{"formula": "orthorhombic Bi2Cu4O5", "sg": "Pnna", "xc": "r2SCAN", "D_calc [g cm⁻³]": 7.88, "ΔE vs. competing phases [meV per atom]": 75, "cohesion energy [eV per atom]": 3.93}